r²SCAN run on tetragonal SrMgC4 (#134) finished: density = 2.09 g cm⁻³, energy above the lowest-energy combination of other phases = 225 meV/atom, E_coh per atom = 5.52 eV/atom
r²SCAN run on monoclinic Sr2NiIrO6 (#12) finished: largest local moment = 1.62 μ_B, saturation magnetisation μ_0M_s = 0.00 T, energy change from FM to the most stable non-FM ordering = -7 meV per magnetic atom
r2SCAN+D4 run on ZrTe2I2 (Cm) finished: net magnetization = 0.00 μB per atom
HSE run on monoclinic LiBiO2 (#15) finished: calculated minimum direct band gap = 2.59 eV
r²SCAN run on rhombohedral Pd3Zn4 (#166) finished: volume = 14.0 Å^3/atom
HSE run on rhombohedral NaLi4F5 (#166) finished: net magnetization = 0.00 μB per atom
r2SCAN+rVV10 run on trigonal vanadium difluoride (#164) finished: energy change from FM to the most stable non-FM ordering = -16 meV per magnetic atom
GGA-PBE run on orthorhombic Be7B11 (#21) finished: modulus of elasticity in shear = 205 GPa, tensile modulus = 462 GPa